Computed values

Ba2NF(01-12) [R-3m] on a Nd2O3(0001) [P-3m1] substrate, fit 4
functional: r2SCAN+rVV10
interfacial work of separation: 0.383 J/m²
shortest interatomic distance across the interface: 3.02 Å
interface dipole: 0.0477 eV

Cu2CdGeS4(110) [Pmn2_1] on a ZnGeN2(100) [Pna2_1] substrate
functional: r2SCAN+rVV10
interfacial work of separation: 1.10 J/m²
shortest interatomic distance across the interface: 1.72 Å
interface dipole: -0.605 eV